Compound & Symmetry & Theory & Result \\
\hline
I1 S4 V1 & #2 & r2SCAN+rVV10 & average QTAIM atomic volume of V 8.7 Å^3; average QTAIM atomic volume of S 24.6 Å^3; average QTAIM atomic volume of I 42.1 Å^3 \\
Rb2Ni2PtS4 & Fmmm & r2SCAN & average QTAIM charge of Rb 0.83 e; average QTAIM charge of Ni 0.51 e; average QTAIM charge of Pt 0.07 e; average QTAIM charge of S -0.69 e \\